Simulation summary

When orthorhombic YFeO3 [Pnma, No. 62] is calculated with r²SCAN+U, the lowest optical phonon frequency ω_opt(Γ) is 98 cm⁻¹.

When FeVO4 [P-1] is calculated with r²SCAN+U, the lowest optical phonon frequency ω_opt(Γ) is 132 cm⁻¹.

We ran r²SCAN on NaLi3Cu2Sn2 [P-4m2] and found that its lowest optical phonon frequency ω_opt(Γ) is 72 cm⁻¹ and its highest zone-centre vibrational wavenumber excluding the longitudinal-optical (LO) shift is 368 cm⁻¹.

We ran r²SCAN+U on Cr4Ti5GeO18 [P-1, No. 2] and found that its lowest optical phonon frequency ω_opt(Γ) is 139 cm⁻¹.

When BaSb2F12 [P-1] is calculated with r²SCAN+rVV10, the lowest optical phonon frequency ω_opt(Γ) is 63 cm⁻¹, the highest zone-centre phonon wavenumber with the longitudinal-optical (LO) correction is 722 cm⁻¹ and the out-of-plane static relative permittivity ε_r is 5.08.

When orthorhombic LaVO3 is calculated with r²SCAN+U, the lowest optical phonon frequency ω_opt(Γ) is 76 cm⁻¹.

We ran r²SCAN+U on CsCr3O8 [Pnma, No. 62] and found that its lowest optical phonon frequency ω_opt(Γ) is -18 cm⁻¹.

We ran r²SCAN on Gd5Sc3O12 [P-1, No. 2] and found that its lowest optical phonon frequency ω_opt(Γ) is 73 cm⁻¹.